Relaxed structures from a DFT study of an N vacancy near the interface of Si3N4 on GaN(1-100)

They can include metastable forms and reference structures, such as a clean host or a free molecule. Learned potentials proposed many of the starting structures, and made any amorphous part.

A periodic cell (Ga80H18N149Si50, charge +2, net moment 1 μB), relaxed in r2SCAN:
297
Lattice="12.7344 0 0 0 10.3688 0 -0.7444 -0.0573 24.4299" pbc="T T T"
H 7.715 9.916 -0.002
Ga 7.805 2.595 0.446
Ga 4.712 2.424 0.468
Ga 10.954 2.44 0.51
N 4.541 4.476 0.524
N 1.467 9.588 0.558
N 10.862 9.696 0.636
Ga 1.477 2.394 0.723
N 7.687 4.611 0.69
N 1.275 4.396 0.812
N 10.816 4.469 0.765
Ga 1.362 7.682 0.905
Ga 10.851 7.732 0.892
N 4.768 9.704 0.858
Ga 7.733 7.721 0.967
Ga 4.593 7.773 0.969
N 7.784 9.656 0.982
N 9.359 1.948 1.526
Ga 12.543 10.294 1.501
N 3.124 1.895 1.619
N 12.533 1.869 1.558
N 6.275 2.001 1.591
Ga 2.964 5.089 1.621
Ga 9.378 0.008 1.723
Ga 6.117 5.13 1.707
N 12.484 7.073 1.749
Ga 3.073 10.313 1.651
Ga 6.247 0.063 1.817
Ga 9.266 5.137 1.757
Ga 12.414 5.099 1.751
N 2.947 7.048 1.758
N 6.132 7.063 1.857
N 9.316 7.078 1.863
Ga 9.344 2.546 3.449
N 12.536 9.686 3.397
Ga 3.031 2.535 3.474
Ga 12.522 2.513 3.45
Ga 6.19 2.567 3.476
N 2.976 4.49 3.468
N 6.128 4.505 3.523
N 12.484 4.471 3.547
N 2.987 9.672 3.475
N 9.364 9.709 3.541
N 9.3 4.488 3.557
Ga 2.952 7.713 3.592
Ga 6.145 7.746 3.645
Ga 9.323 7.748 3.645
Ga 12.503 7.732 3.581
N 6.174 9.707 3.598
N 1.401 1.91 4.375
N 4.6 1.918 4.428
N 7.77 1.926 4.421
N 10.938 1.91 4.396
Ga 1.374 5.119 4.431
Ga 1.38 10.324 4.381
Ga 10.97 10.329 4.419
Ga 4.542 5.143 4.46
Ga 7.717 5.148 4.487
Ga 10.9 5.13 4.485
N 1.357 7.077 4.478
N 4.535 7.095 4.512
N 7.731 7.099 4.542
N 10.927 7.087 4.508
Ga 4.561 10.336 4.459
Ga 7.772 10.347 4.481
N 1.371 9.689 6.227
Ga 1.383 2.546 6.251
Ga 10.93 2.545 6.269
Ga 4.57 2.561 6.284
Ga 7.746 2.561 6.287
N 1.377 4.498 6.272
N 4.547 4.513 6.295
N 7.715 4.509 6.314
N 10.904 4.496 6.312
Ga 1.358 7.731 6.311
Ga 4.537 7.744 6.344
Ga 10.912 7.731 6.338
N 4.537 9.698 6.283
N 7.741 9.697 6.293
N 10.948 9.689 6.258
Ga 7.72 7.744 6.365
N -0.202 1.91 7.197
N 2.968 1.925 7.203
N 6.152 1.934 7.229
N 9.343 1.918 7.206
Ga -0.22 5.129 7.211
Ga 2.958 5.146 7.228
Ga 9.307 5.139 7.245
N 2.94 7.1 7.242
N 12.507 7.085 7.231
Ga -0.198 10.325 7.188
Ga 2.943 10.338 7.19
Ga 6.137 10.347 7.186
Ga 9.345 10.332 7.171
Ga 6.129 5.155 7.251
N 6.121 7.11 7.276
N 9.314 7.091 7.256
N -0.218 4.488 9.048
N -0.197 9.683 9.028
N 2.94 9.707 9.027
N 6.117 9.722 9.002
N 9.318 9.681 8.979
Ga -0.199 2.539 9.057
Ga 2.97 2.578 9.054
Ga 6.146 2.59 9.087
Ga 9.333 2.558 9.06
N 2.969 4.527 9.076
N 6.123 4.536 9.094
N 9.285 4.505 9.087
Ga -0.256 7.725 9.059
Ga 9.279 7.727 9.094
Ga 2.929 7.752 9.068
Ga 6.108 7.767 9.114
Ga 4.537 0.024 9.911
Ga 7.732 -0.016 9.875
Ga 10.907 10.309 9.879
N 1.403 1.913 10.019
N 7.749 1.948 10.008
N 10.941 1.893 9.983
N 4.538 1.987 10.039
Ga 1.366 5.129 9.984
Ga 10.906 5.101 9.966
Ga 4.551 5.175 10.049
N 1.331 7.089 9.985
N 4.495 7.128 10.034
N 10.886 7.052 9.972
Ga 1.38 10.327 9.998
Ga 7.697 5.162 10.056
N 7.684 7.111 10.062
N 10.883 9.613 11.646
N 7.711 9.692 11.644
N 4.559 9.77 11.698
Ga 10.973 2.475 11.84
N 10.918 4.43 11.787
N 1.381 4.483 11.822
Ga 1.266 7.744 11.782
Ga 10.824 7.674 11.79
Ga 4.413 7.814 11.841
Ga 1.437 2.526 11.864
Ga 7.779 2.607 11.862
Ga 4.539 2.678 11.896
N 4.561 4.635 11.931
N 7.649 4.561 11.923
Ga 7.629 7.769 11.919
N 1.407 9.691 11.865
Ga 6.188 0.057 12.557
Ga 9.312 10.167 12.597
N 6.156 1.98 12.663
Ga -0.235 5.053 12.738
Ga -0.287 10.212 12.667
N -0.102 1.783 12.788
N 9.37 1.75 12.784
Ga 9.325 4.981 12.794
Ga 2.895 5.191 12.838
N 9.276 6.962 12.814
N -0.32 7.101 12.769
Ga 3.086 10.311 12.817
N 2.732 7.136 12.868
N 5.96 7.378 12.948
N 3.013 1.913 13.015
Ga 6.105 5.307 13.044
H 6.156 2.159 13.67
H 11.826 9.517 13.937
N 8.933 9.232 14.196
N -0.258 3.968 14.322
N 3.764 9.146 14.252
N 9.332 3.883 14.373
Si -0.337 7.712 14.444
Si 2.534 8.018 14.441
Si 5.413 8.554 14.368
N 6.323 9.975 14.386
Si 9.575 2.184 14.498
Si -0.087 2.304 14.491
N 3.13 4.322 14.476
Si 9.281 7.59 14.487
Si 2.924 2.623 14.677
N 1.004 8.821 14.938
N 6.039 4.97 14.991
N 11.163 1.71 15.113
N 10.845 7.64 15.14
Si 7.841 10.063 15.181
N 0.272 6.339 15.27
N 1.432 2.06 15.481
Si 4.501 4.391 15.52
N 8.431 6.328 15.499
H 11.123 0.806 15.572
N 8.559 1.252 15.62
Si -0.431 4.883 15.681
N 5.566 7.528 15.718
N 4.309 2.633 15.807
Si 9.167 4.696 15.837
N 2.773 6.964 15.755
Si 6.774 6.297 16.027
H 10.87 7.271 16.082
H 7.327 3.55 16.47
N 10.799 4.901 16.465
Si 1.327 6.539 16.551
Si 4.201 7.048 16.635
N 7.682 9.075 16.555
H 1.658 4.261 16.696
H 6.716 8.805 16.712
Si 0.894 9.354 16.66
N 8.257 3.589 16.889
N 4.287 5.332 16.989
N 0.864 4.78 17.098
N 2.182 -0.01 17.212
Si 1.667 1.648 17.257
Si 8.662 1.909 17.281
Si 3.853 9.744 17.328
Si 4.483 2.281 17.477
N 0.805 7.834 17.507
H 9.924 9.789 17.583
N 12.143 9.946 17.592
N 6.636 6.283 17.886
Si 8.542 9.506 17.948
N 4.882 0.66 17.953
N 3.918 8.095 17.977
Si 10.844 5.446 18.061
N 0.273 2.139 18.185
N 10.169 2.167 18.177
N 2.889 2.528 18.152
N 10.911 7.129 18.246
N 7.792 0.711 18.337
N 5.63 3.336 18.284
Si 5.405 5.125 18.254
Si 12.14 8.312 18.348
Si 11.593 1.081 18.507
Si 0.45 3.833 18.652
N 9.363 5.183 18.919
H 2.364 6.313 18.883
Si 6.237 0.332 19.027
N 8.464 8.13 18.978
N 11.65 4.341 19.122
Si 10.022 3.569 19.321
Si 3.495 7.148 19.346
Si 6.862 7.556 19.281
Si 9.559 6.905 19.356
N 6.048 9.054 19.386
N 4.777 5.94 19.676
Si 2.79 2.959 19.857
N 1.602 4.26 19.887
H 7.54 4.357 19.857
Si 5.783 2.844 19.957
N -0.23 8.453 19.968
H 5.21 8.994 19.964
N 11.164 0.563 20.208
N 5.975 1.233 20.503
N 4.297 3.397 20.559
N 7 3.879 20.582
N 2.981 8.147 20.636
H -0.554 3.327 20.815
N 2.09 1.847 20.932
N 9.519 2.902 20.864
Si 1.19 8.278 20.89
N 9.958 6.873 20.984
N 6.872 7.242 21.004
Si 4.759 4.95 21.106
Si 11.887 9.625 21.074
H 2.668 1.069 21.229
H 10.631 6.135 21.19
H 7.176 6.313 21.267
Si 1.715 5.219 21.372
Si 10.682 1.77 21.476
N -0.574 2.617 21.542
Si 8.072 3.266 21.847
N 1.214 6.827 21.834
N 0.693 9.671 21.804
N 3.332 5.516 21.851
Si 1.023 2.417 22.14
Si 5.919 1.044 22.293
Si 2.933 7.517 22.341
Si 9.797 7.854 22.34
H 11.56 3.892 22.361
Si 6.946 8.289 22.44
N 10.947 9.129 22.395
N 1.286 4.112 22.613
N 8.517 9.043 22.635
N 5.545 4.88 22.68
N 5.775 9.622 22.673
N 8.45 4.633 22.848
N 7.166 2.131 22.878
N 11.44 4.761 22.921
N 2.782 9.231 23.045
N 10.188 1.355 23.116
N 4.479 1.303 23.318
Si 1.286 10.081 23.326
Si 9.839 10.057 23.324
N 1.082 1.422 23.509
Si 4.068 5.332 23.461
Si 6.98 5.346 23.518
Si 4.236 9.973 23.537
Si 0.23 4.943 23.641
Si 9.935 5.168 23.594
N 6.91 7.043 23.646
N 9.967 6.841 23.684
N 3.785 6.975 23.716
H 0.446 6.469 23.954

A periodic cell (Ga80H18N149Si50, charge +2, net moment 1 μB), relaxed in r2SCAN:
297
Lattice="12.7344 0 0 0 10.3688 0 -0.7444 -0.0573 24.4299" pbc="T T T"
H 7.747 9.96 0.017
Ga 7.812 2.61 0.446
Ga 10.955 2.454 0.506
Ga 4.737 2.567 0.488
N 4.551 4.608 0.505
Ga 1.456 2.515 0.584
N 1.277 4.57 0.614
N 10.868 9.709 0.648
N 7.684 4.624 0.687
N 1.526 9.608 0.654
N 10.804 4.473 0.767
Ga 1.342 7.684 0.871
Ga 10.859 7.742 0.906
Ga 4.601 7.814 0.943
N 4.777 9.768 0.897
Ga 7.743 7.744 0.967
N 7.787 9.686 0.998
N 12.56 1.924 1.526
N 3.103 1.99 1.539
N 9.36 1.961 1.529
Ga 12.565 10.34 1.509
N 6.278 2.049 1.611
Ga 2.926 5.156 1.557
Ga 3.069 0.032 1.682
Ga 9.393 0.025 1.742
Ga 12.45 5.141 1.665
Ga 6.117 5.182 1.696
N 2.97 7.11 1.725
Ga 9.269 5.156 1.757
N 6.128 7.115 1.843
N 12.473 7.113 1.777
Ga 6.27 0.112 1.863
N 9.309 7.099 1.871
Ga 3.022 2.592 3.431
Ga 9.349 2.572 3.449
Ga 12.532 2.555 3.422
N 2.968 4.542 3.419
N 12.542 9.727 3.404
Ga 6.197 2.614 3.488
N 12.5 4.51 3.491
N 6.13 4.551 3.515
N 3.001 9.727 3.487
N 9.301 4.513 3.558
Ga 2.959 7.758 3.566
Ga 6.145 7.779 3.646
Ga 12.504 7.766 3.583
N 6.183 9.74 3.622
N 9.37 9.732 3.558
Ga 9.327 7.77 3.654
Ga 1.386 -0.007 4.386
Ga 10.98 -0.01 4.427
N 1.409 1.948 4.356
N 10.951 1.941 4.385
N 4.589 1.961 4.406
N 7.774 1.954 4.427
Ga 1.373 5.157 4.403
Ga 4.532 5.181 4.438
Ga 4.564 0.009 4.474
Ga 7.782 0.005 4.501
Ga 7.72 5.176 4.487
Ga 10.919 5.154 4.46
N 1.371 7.117 4.468
N 4.533 7.133 4.508
N 7.728 7.127 4.545
N 10.93 7.112 4.516
Ga 1.39 2.572 6.236
N 1.38 9.713 6.231
Ga 4.568 2.588 6.273
Ga 7.751 2.582 6.291
Ga 10.939 2.566 6.26
N 1.382 4.526 6.253
N 4.547 4.54 6.279
N 7.716 4.53 6.314
N 10.914 4.517 6.296
Ga 10.917 7.749 6.344
Ga 1.367 7.753 6.306
Ga 4.539 7.768 6.345
N 4.543 9.723 6.293
N 7.745 9.716 6.309
N 10.955 9.709 6.266
Ga 7.721 7.762 6.372
Ga 2.949 -0.011 7.201
Ga 6.14 -0.004 7.2
N -0.193 1.928 7.188
N 2.971 1.945 7.198
N 9.351 1.935 7.203
N 6.151 1.954 7.225
Ga -0.213 5.146 7.202
Ga 2.961 5.165 7.221
Ga 6.128 5.172 7.249
Ga 9.315 5.153 7.239
N -0.218 7.102 7.233
N 2.946 7.12 7.249
Ga -0.19 10.341 7.192
Ga 9.352 10.348 7.181
N 6.121 7.128 7.283
N 9.317 7.106 7.263
Ga -0.192 2.546 9.049
N -0.211 4.496 9.043
N -0.186 9.689 9.033
N 2.95 9.716 9.04
N 6.118 9.73 9.016
N 9.32 9.686 8.988
Ga 2.978 2.586 9.05
Ga 6.148 2.597 9.086
Ga 9.337 2.563 9.059
N 2.976 4.536 9.073
N 6.124 4.544 9.094
N 9.287 4.511 9.083
Ga -0.247 7.731 9.064
Ga 9.282 7.731 9.103
Ga 2.937 7.761 9.08
Ga 6.112 7.774 9.126
Ga 4.542 0.024 9.938
Ga 7.734 -0.015 9.889
Ga 10.915 10.306 9.881
N 1.411 1.916 10.011
N 7.752 1.95 10.008
N 10.947 1.892 9.973
N 4.543 1.989 10.044
Ga 1.372 5.135 9.983
Ga 10.91 5.102 9.961
N 1.338 7.094 9.999
N 10.893 7.051 9.977
Ga 1.387 10.329 10.011
Ga 4.554 5.179 10.058
Ga 7.699 5.163 10.061
N 4.501 7.133 10.056
N 7.686 7.113 10.079
N 10.895 9.596 11.643
N 7.71 9.684 11.658
N 4.566 9.761 11.732
Ga 10.978 2.466 11.828
N 10.918 4.42 11.782
N 1.391 4.482 11.822
Ga 1.276 7.739 11.802
Ga 10.826 7.659 11.799
Ga 1.446 2.523 11.852
Ga 7.78 2.597 11.866
Ga 4.551 2.672 11.899
N 4.565 4.632 11.945
N 7.645 4.552 11.93
Ga 4.426 7.806 11.869
Ga 7.632 7.762 11.945
N 1.418 9.684 11.883
Ga 6.197 0.042 12.596
Ga 9.326 10.152 12.592
N 6.162 1.967 12.678
Ga -0.232 5.029 12.732
Ga -0.286 10.202 12.676
N 9.379 1.736 12.776
N -0.097 1.776 12.758
Ga 9.326 4.961 12.798
N 9.281 6.936 12.828
N -0.317 7.08 12.779
Ga 3.093 10.296 12.849
Ga 2.898 5.185 12.852
N 2.741 7.135 12.9
N 3.022 1.906 13.003
N 5.96 7.369 13
Ga 6.106 5.301 13.065
H 6.163 2.161 13.682
H 11.835 9.608 13.979
N 8.96 9.203 14.182
N -0.259 3.933 14.307
N 3.763 9.15 14.331
N 9.321 3.858 14.376
Si 5.409 8.548 14.432
N 6.346 9.951 14.426
Si 9.585 2.162 14.49
Si -0.084 2.271 14.46
N 3.114 4.31 14.493
Si -0.328 7.629 14.463
Si 9.284 7.56 14.503
Si 2.54 8.005 14.479
Si 2.933 2.602 14.657
N 6.014 4.984 15.021
N 0.978 8.754 14.957
N 11.174 1.692 15.104
N 10.854 7.592 15.152
Si 7.885 10.025 15.188
N 0.29 6.268 15.28
N 1.441 2.009 15.441
H 11.129 0.774 15.533
Si 4.486 4.377 15.54
N 8.42 6.294 15.526
N 8.593 1.215 15.616
Si -0.432 4.818 15.684
N 4.319 2.605 15.78
Si 9.162 4.658 15.848
N 2.781 6.953 15.799
N 5.546 7.551 15.824
Si 6.76 6.284 16.068
H 10.873 7.28 16.116
N 10.8 4.85 16.465
N 7.768 8.993 16.537
H 7.338 3.511 16.601
Si 1.338 6.454 16.564
H 1.658 4.174 16.662
Si 4.177 7.032 16.718
H 6.793 8.79 16.727
Si 0.868 9.243 16.68
N 8.305 3.533 16.924
N 4.267 5.302 17.028
N 0.875 4.688 17.092
N 2.161 10.272 17.143
Si 1.657 1.566 17.183
Si 8.715 1.845 17.283
Si 4.498 2.164 17.425
N 0.831 7.734 17.543
H 9.954 9.733 17.634
N 12.163 9.819 17.665
N 4.873 0.534 17.918
N 6.625 6.211 17.946
Si 8.568 9.433 17.964
N 0.282 2.024 18.141
N 2.907 2.362 18.108
Si 10.87 5.366 18.069
N 3.809 8.014 18.131
N 10.213 2.058 18.206
N 5.64 3.244 18.235
Si 3.469 9.809 18.206
N 7.816 0.664 18.296
Si 5.389 5.037 18.282
N 10.958 7.041 18.282
Si -0.542 8.199 18.432
Si 11.632 0.962 18.543
Si 0.461 3.697 18.637
H 5.257 8.645 18.606
N 9.399 5.111 18.948
Si 6.271 0.238 18.963
H 2.251 6.175 18.991
N 8.549 8.062 19.031
N 6.133 8.935 19.044
N 11.68 4.251 19.101
Si 10.055 3.484 19.322
Si 6.952 7.487 19.279
Si 9.623 6.817 19.404
Si 3.418 6.93 19.462
N 4.705 5.752 19.727
Si 2.804 2.706 19.834
N 1.654 4.021 19.84
Si 5.84 2.724 19.894
H 7.521 4.333 19.856
N -0.192 8.287 20.064
N 11.252 0.42 20.256
N 6.082 1.118 20.47
N 4.326 3.15 20.523
N 6.99 3.81 20.557
N 9.504 2.814 20.841
N 2.767 7.804 20.82
N 2.051 1.616 20.916
H 12.068 3.448 20.948
N 9.946 6.806 21.04
N 6.786 7.276 21.006
Si 4.695 4.709 21.129
Si 0.982 7.755 21.187
Si 11.927 9.466 21.152
H 2.623 0.858 21.274
H 10.566 6.039 21.309
H 6.723 6.319 21.317
N -0.612 2.548 21.401
Si 1.719 4.867 21.355
Si 10.671 1.685 21.455
Si 8.09 3.242 21.827
N 0.745 6.19 21.83
N 3.271 5.171 21.888
Si 0.936 2.265 22.069
N 0.617 9.165 22.117
Si 5.969 1.064 22.262
Si 9.729 7.825 22.363
Si 3.335 8.119 22.369
N 10.842 9.114 22.387
H 11.433 3.754 22.491
Si 6.902 8.284 22.466
N 1.215 3.852 22.614
N 5.54 4.889 22.657
N 8.451 9.028 22.674
N 5.72 9.636 22.695
N 8.43 4.618 22.831
N 7.217 2.111 22.865
N 11.351 4.704 22.863
N 2.884 9.599 22.997
N 10.173 1.337 23.113
Si 0.232 5.107 23.291
Si 9.799 10.054 23.339
N 4.601 1.458 23.36
Si 4.037 5.392 23.384
Si 1.223 10.025 23.422
N 0.88 1.308 23.455
Si 6.97 5.332 23.506
Si 9.905 5.149 23.597
N 3.799 7.093 23.585
N 9.935 6.823 23.709
N 6.857 7.033 23.654
Si 4.325 10.193 23.665
H 0.326 6.75 23.95

A periodic cell (Ga80H18N149Si50, net moment 1 μB), relaxed in r2SCAN:
297
Lattice="12.7344 0 0 0 10.3688 0 -0.7444 -0.0573 24.4299" pbc="T T T"
Ga 4.711 2.422 0.442
Ga 7.816 2.589 0.44
Ga 10.972 2.455 0.496
N 4.573 4.472 0.51
Ga 1.485 2.53 0.645
N 1.446 9.607 0.558
N 10.883 9.705 0.628
N 10.849 4.474 0.726
N 1.309 4.572 0.666
N 7.718 4.604 0.686
N 4.766 9.684 0.838
Ga 1.297 7.693 0.898
Ga 4.568 7.741 0.913
Ga 10.858 7.738 0.912
Ga 7.731 7.714 0.96
N 7.794 9.651 0.966
N 12.562 1.924 1.531
N 9.372 1.951 1.51
Ga 12.567 10.337 1.496
N 3.114 1.926 1.576
N 6.277 1.988 1.563
Ga 2.964 5.131 1.57
Ga 3.05 10.333 1.618
Ga 9.389 0.012 1.705
Ga 6.121 5.12 1.679
Ga 9.3 5.138 1.737
Ga 12.464 5.148 1.685
N 2.928 7.085 1.741
Ga 6.244 0.05 1.793
N 6.118 7.059 1.823
N 12.437 7.11 1.833
N 9.309 7.08 1.862
Ga 12.529 2.54 3.425
Ga 3.028 2.554 3.436
Ga 9.348 2.552 3.434
N 2.973 4.509 3.431
N 12.534 9.719 3.401
Ga 6.187 2.567 3.451
N 6.131 4.506 3.503
N 9.31 4.494 3.541
N 12.496 4.493 3.501
N 2.982 9.695 3.455
N 9.365 9.716 3.53
Ga 2.943 7.732 3.566
Ga 6.132 7.745 3.616
Ga 9.32 7.752 3.642
Ga 12.486 7.761 3.614
N 6.171 9.708 3.58
N 1.405 1.93 4.361
N 4.595 1.928 4.406
N 7.768 1.93 4.404
N 10.943 1.926 4.384
Ga 1.374 5.137 4.405
Ga 4.535 5.149 4.431
Ga 1.381 10.346 4.372
Ga 4.554 10.345 4.439
Ga 10.968 10.346 4.414
Ga 10.915 5.141 4.46
Ga 7.718 5.15 4.465
N 1.358 7.096 4.482
N 4.527 7.103 4.497
N 7.717 7.103 4.528
N 10.909 7.097 4.531
Ga 7.768 10.349 4.465
Ga 1.38 2.556 6.234
N 1.368 9.699 6.225
Ga 4.562 2.566 6.263
Ga 7.738 2.563 6.269
Ga 10.927 2.552 6.255
N 1.372 4.51 6.258
N 4.54 4.518 6.277
N 7.708 4.513 6.299
N 10.903 4.503 6.298
Ga 1.356 7.739 6.308
Ga 4.529 7.748 6.328
Ga 10.899 7.738 6.348
N 4.53 9.704 6.271
N 7.732 9.701 6.284
N 10.939 9.697 6.259
Ga 7.707 7.745 6.351
N -0.206 1.917 7.189
N 2.964 1.93 7.196
N 6.144 1.937 7.219
N 9.335 1.923 7.196
Ga 2.952 5.15 7.215
Ga 9.301 5.141 7.229
Ga 12.511 5.134 7.2
Ga 6.12 5.156 7.237
N 2.938 7.105 7.244
N 12.502 7.091 7.234
Ga -0.204 10.331 7.183
Ga 2.938 10.344 7.185
Ga 6.127 10.349 7.179
Ga 9.334 10.337 7.165
N 6.111 7.112 7.272
N 9.297 7.094 7.26
Ga -0.21 2.538 9.047
Ga 2.962 2.577 9.045
Ga 9.319 2.556 9.049
N -0.228 4.489 9.046
N -0.207 9.683 9.029
N 2.931 9.707 9.03
N 6.104 9.72 9.003
N 9.301 9.68 8.979
Ga 6.132 2.587 9.076
N 2.96 4.527 9.073
N 6.11 4.534 9.089
N 9.269 4.504 9.079
Ga -0.264 7.726 9.059
Ga 9.261 7.725 9.093
Ga 2.922 7.752 9.069
Ga 6.096 7.764 9.109
Ga 4.524 0.019 9.919
Ga 7.717 -0.02 9.879
Ga 10.895 10.304 9.875
N 1.394 1.912 10.013
N 7.736 1.944 10.006
N 10.926 1.889 9.974
N 4.527 1.982 10.04
Ga 1.356 5.129 9.981
Ga 10.89 5.098 9.954
N 10.872 7.049 9.97
N 1.324 7.089 9.992
N 4.487 7.125 10.047
Ga 1.368 10.325 10
Ga 4.538 5.171 10.051
Ga 7.681 5.158 10.054
N 7.667 7.108 10.074
N 10.868 9.603 11.645
N 7.693 9.685 11.655
N 4.54 9.76 11.716
Ga 10.951 2.47 11.825
N 10.891 4.424 11.779
N 1.37 4.482 11.825
Ga 1.258 7.743 11.788
Ga 10.804 7.667 11.785
Ga 1.426 2.523 11.853
Ga 7.759 2.6 11.857
Ga 4.522 2.671 11.894
N 4.545 4.63 11.943
N 7.625 4.555 11.929
Ga 4.406 7.804 11.854
Ga 7.606 7.762 11.93
N 1.39 9.689 11.876
Ga 6.169 0.047 12.572
Ga 9.303 10.158 12.603
N 6.139 1.971 12.669
Ga -0.258 5.032 12.724
Ga -0.309 10.217 12.681
N 9.351 1.744 12.787
N -0.124 1.794 12.764
Ga 9.303 4.97 12.793
N 9.258 6.951 12.819
N -0.34 7.084 12.759
Ga 3.067 10.3 12.837
Ga 2.881 5.181 12.851
N 2.722 7.13 12.886
N 2.997 1.904 13.017
N 5.938 7.374 12.992
Ga 6.081 5.299 13.063
H 6.141 2.157 13.674
H 11.788 9.69 13.995
N 8.927 9.219 14.206
N -0.311 3.957 14.312
N 3.742 9.154 14.308
N 9.299 3.882 14.384
Si -0.334 7.622 14.437
Si 5.382 8.551 14.412
N 6.306 9.965 14.403
Si 9.548 2.183 14.498
Si -0.126 2.297 14.465
N 3.101 4.308 14.498
Si 9.265 7.572 14.488
Si 2.528 8.005 14.455
Si 2.901 2.602 14.673
N 0.962 8.773 14.882
N 5.992 4.982 15.022
N 11.133 1.72 15.117
N 10.845 7.594 15.117
Si 7.828 10.046 15.184
N 0.295 6.278 15.26
N 1.388 2.047 15.449
N 8.398 6.324 15.512
H 11.096 0.805 15.553
N 8.531 1.243 15.616
Si 4.462 4.379 15.557
Si -0.452 4.847 15.69
N 4.275 2.597 15.814
N 2.774 6.973 15.788
N 5.521 7.559 15.803
Si 9.144 4.693 15.852
Si 6.735 6.299 16.052
H 10.863 7.341 16.099
H 7.296 3.566 16.537
N 10.779 4.907 16.476
N 7.672 9.038 16.545
Si 1.33 6.494 16.555
Si 0.831 9.322 16.585
H 1.634 4.217 16.699
Si 4.158 7.076 16.735
H 6.695 8.81 16.713
N 8.246 3.578 16.908
N 4.248 5.325 17.031
N 2.125 -0.037 17.096
N 0.84 4.734 17.105
Si 1.605 1.615 17.2
Si 8.624 1.885 17.279
Si 4.421 2.159 17.475
N 0.8 7.816 17.451
N 12.095 9.898 17.536
H 9.892 9.799 17.575
N 6.62 6.222 17.9
Si 8.521 9.48 17.941
N 4.694 0.526 18.088
N 2.831 2.458 18.126
Si 10.857 5.431 18.082
N 3.779 8.043 18.131
N 0.233 2.077 18.17
N 10.132 2.119 18.177
N 5.629 3.232 18.217
N 7.705 0.67 18.291
Si 5.391 5.045 18.262
N 10.97 7.112 18.307
Si 3.274 9.744 18.308
Si -0.538 8.296 18.371
Si 11.552 1.011 18.496
Si 0.437 3.761 18.672
N 9.372 5.181 18.94
H 2.348 6.139 18.931
N 8.479 8.085 18.948
Si 6.172 0.231 19.024
N 11.64 4.295 19.112
Si 10.016 3.538 19.317
Si 6.89 7.477 19.276
Si 9.593 6.896 19.384
N 6.045 8.955 19.397
Si 3.457 6.945 19.463
N 4.798 5.813 19.718
Si 2.799 2.874 19.847
Si 5.836 2.732 19.889
N 1.614 4.166 19.87
H 7.527 4.343 19.863
N 0.048 8.535 19.913
H 5.335 8.871 20.122
N 11.126 0.433 20.177
Si 1.708 9.129 20.329
N 6.048 1.143 20.502
N 4.353 3.238 20.48
N 6.989 3.822 20.558
N 9.501 2.848 20.837
N 2.883 7.877 20.788
H -0.625 3.408 20.935
N 2.182 1.794 20.993
N 10.071 6.896 20.982
N 6.945 7.191 20.995
Si 4.816 4.761 21.12
Si 12.003 9.554 21.06
H 10.749 6.156 21.185
H 7.111 6.239 21.286
Si 10.669 1.695 21.417
N -0.579 2.511 21.398
Si 1.768 4.991 21.44
H 2.932 1.331 21.503
N 0.821 9.874 21.686
Si 8.079 3.231 21.843
N 3.37 5.169 21.855
Si 0.97 2.318 22.104
Si 5.937 0.996 22.286
N 1.171 6.404 22.303
Si 9.89 7.845 22.351
Si 7.009 8.255 22.428
N 11.083 9.099 22.431
H 11.56 3.876 22.459
Si 2.607 7.503 22.476
N 1.201 3.921 22.606
N 8.597 9.026 22.586
N 5.599 4.848 22.683
N 5.799 9.574 22.661
N 8.477 4.613 22.819
N 11.461 4.828 22.816
N 7.167 2.103 22.872
N 10.196 1.332 23.075
N 2.717 9.204 23.084
N 4.466 1.249 23.273
Si 9.91 10.041 23.313
Si 1.245 10.103 23.326
Si 0.337 5.204 23.4
Si 4.078 5.298 23.416
N 1.017 1.405 23.526
Si 7.019 5.327 23.515
Si 4.227 9.915 23.52
Si 9.977 5.17 23.557
N 3.728 6.93 23.644
N 6.947 7.028 23.638
N 9.979 6.839 23.698
H 0.039 6.771 24.082
H 6.979 9.852 24.412
